DFT results

Crystal; Symmetry; System; Method; Remark; Calculated band gap [eV]; measured
orthorhombic tridymite (SiO2); No. 20; +1% biaxial strain in the (100) plane; TASK; -; 8.6; unstrained SiO2 (amorphous, fused silica): band gap 9.0 eV (298 K)
monoclinic Al3Ga2Sb5; No. 8; -; HSE06; -; 1.4; -
tetragonal PtTa; No. 129; +3% biaxial strain in the (100) plane; optB88-vdW; -; 0.0; unstrained PtTa (phase not stated): band gap 0 eV (a metal, no gap)
tetragonal AgCuB2S4; No. 82; -; r²SCAN; -; 2.2; -
Al5P3BiSb; R3m; +1.8% shear strain between [1-100] and [0001]; HISS; doubtful; 0.5; -
cubic PbAgCs2F6; No. 225; -; LDA+U; -; 0.0; -
orthorhombic Al2InP3; No. 44; at 4 GPa; PBEsol; -; 1.3; -
tetragonal Pd5InAs; No. 123; -; PBEsol; -; 0.0; -
Cu2Al2STe3; C2; -; HSE06; -; 2.1; -
rhombohedral TaAlSn2O6; No. 148; on the lattice of Pb2AlTaO6; AM05; -; 1.9; -
Na2HgBi; Cmcm; -; HSE06; -; 0.0; -
orthorhombic Al4InAs3P2; No. 44; -; r²SCAN; -; 1.6; -
monoclinic SnS2; No. 4; -; HSE06; -; 2.6; SnS2 (P-3m1): band gap 2.22 eV (single crystal, n-type, grown by chlorine vapor transport)
cubic Ta3HfCN3; No. 221; on the lattice of HfZr3CN3; HSE06; -; 0.0; -
rhombohedral Li3K3P2; No. 166; -; PBEsol+D3(BJ); -; 1.4; -
rhombohedral BiKSSe; No. 160; -; HSE06; -; 1.9; -
tetragonal NbCaNO2; No. 99; -; HSE06; -; 3.4; NbCaNO2 (Pnma): optical gap 1.9 eV (powder, diffuse reflectance onset)
Zn4SO3; P-43m; -; HSE06; -; 1.8; -
rhombohedral AlZr2C; No. 160; -; OFR2; -; 0.0; -
AgCd2AlTe4; I-42m; -; HSE06; -; 1.8; -
tetragonal IrRuSrAs2; No. 119; on the lattice of BaRuIrAs2; HSE06; -; 0.0; -
tetragonal Be3Fe; No. 123; +1.6% uniaxial strain along [110]; r2SCAN+SOC; not the ground state; 0.0; -
TeS2; R-3m; +2.4% uniaxial strain along [11-20]; r2SCAN+D3(BJ); -; 0.2; -
orthorhombic ZrSi2C3; No. 44; +3% uniaxial strain along [010], other dimensions held; HSE06; -; 1.2; -
orthorhombic IrTi2Ge5; No. 21; -; r²SCAN; -; 0.0; -
rhombohedral MoSnS4; No. 160; -; PBEsol+DMFT; -; 0.2; -
Hf2InN; R3m; -; LAK; -; 0.0; -
tetragonal TiPbO3; -; -; r2SCAN+rVV10; -; 2.1; -
orthorhombic V2Mg3O8; No. 64; +1.2% uniaxial strain along [001]; PBE0; -; 5.7; unstrained V2Mg3O8 (Cmce): optical gap 3.85 eV (fundamental absorption boundary, optical absorption)
cubic HfK2TeO6; No. 225; -; B3PW91; -; 4.5; -
orthorhombic Ga3Al2N3O3; No. 25; -; r2SCAN+D3(BJ); -; 2.9; -
monoclinic Sb6S3Se2Te4; No. 8; at 4.5 GPa; HISS+SOC; -; 0.0; -